Ta3Nb4N7 (space group I4mm) by TPSS -> density of states within about 0.4 eV of the Fermi level 0.453 states/eV per atom
NbBi2O6 (space group Pbca) by PBEsol -> density of states within about 0.4 eV of the Fermi level 0.426 states/eV per atom
Zr2AlN3 (space group C2/m), in the unit cell of Zr2VN3 by PBE -> density of states within about 0.4 eV of the Fermi level 0.192 states/eV per atom
Mo3ReS8 (space group P-6m2), at 2 GPa by GFN1-xTB (tight binding) (remark: doubtful: it relaxed to a cell whose proportions differ from the given one's by over 8%) -> density of states within about 0.4 eV of the Fermi level 0.213 states/eV per atom
In2GaAl3N3As3 (space group Cm) by r²SCAN -> density of states within about 0.4 eV of the Fermi level 0.088 states/eV per atom
Ir5Co3Al8 (space group Pmmm) by PBE -> density of states within about 0.4 eV of the Fermi level 0.242 states/eV per atom, spin polarisation near the Fermi level 24.78 %, largest spin moment on one atom 0.538 μB
ZrTiGe2Si2 (space group P2), +0.5% (001) biaxial strain by PBE -> density of states within about 0.4 eV of the Fermi level 0.380 states/eV per atom, energy relative to the unstrained cell 0.563 meV/atom, mean in-plane stress, positive in tension 1.232 GPa
Ti5RhAl10 (space group P4mm) by r²SCAN -> density of states within about 0.4 eV of the Fermi level 0.472 states/eV per atom
TiMo2TaS8 (space group Pmm2) by LDA -> density of states within about 0.4 eV of the Fermi level 0.506 states/eV per atom
PbSiGe2 (space group P-4m2) by PBEsol -> density of states within about 0.4 eV of the Fermi level 0.138 states/eV per atom
FeTeS (space group P21/c), uniaxial strain ε = -1% along [010] by PBE (remark: doubtful) -> density of states within about 0.4 eV of the Fermi level 0.521 states/eV per atom
In2Al4N5Sb (space group P3m1), +2% (0001) biaxial strain by r2SCAN+rVV10 -> density of states within about 0.4 eV of the Fermi level 0.111 states/eV per atom
ZrTa3Nb4N8 (space group P3m1) by WC -> density of states within about 0.4 eV of the Fermi level 0.239 states/eV per atom
NbMoS2Se2 (space group P3m1) by LDA -> density of states within about 0.4 eV of the Fermi level 0.430 states/eV per atom
RuAgO3 (space group Fd-3m), uniaxial strain ε = +1.5% along [111] by LDA -> density of states within about 0.4 eV of the Fermi level 0.770 states/eV per atom, energy relative to the unstrained cell 1.529 meV/atom, uniaxial stress, positive in tension 2.988 GPa
BaSrRu2O6 (space group Pmma), Pmma site ordering, fraction of unlike pairs = 33% by r²SCAN -> density of states within about 0.4 eV of the Fermi level 0.283 states/eV per atom, spin polarisation near the Fermi level -64.75 %, largest spin moment on one atom 1.422 μB
Ti2Mo9Cu (space group C2/m) by PBEsol -> density of states within about 0.4 eV of the Fermi level 0.736 states/eV per atom
Ga3B3N5As (space group P3m1), under 2 GPa by rev-vdW-DF2 -> density of states within about 0.4 eV of the Fermi level 0.131 states/eV per atom
In4Ga2NSb5 (space group P3m1) by r²SCAN -> density of states within about 0.4 eV of the Fermi level 0.108 states/eV per atom
Bi2Se (space group P-3m1), +1% (0001) biaxial strain by r2SCAN+D4 -> density of states within about 0.4 eV of the Fermi level 0.518 states/eV per atom
LaMn2Li3 (space group P6/mmm), uniaxial strain ε = +2.4% along [1-100] by r²SCAN -> density of states within about 0.4 eV of the Fermi level 0.530 states/eV per atom, largest spin moment on one atom 3.862 μB
WMo3SeTe7 (space group Pm) by r2SCAN+D3(BJ) -> density of states within about 0.4 eV of the Fermi level 0.269 states/eV per atom
HgAgBrI (space group P3m1) by revTPSS (remark: doubtful) -> density of states within about 0.4 eV of the Fermi level 0.522 states/eV per atom
NaCl-type mercury sulfide, NaCl-type starting structure by LDA -> density of states within about 0.4 eV of the Fermi level 0.387 states/eV per atom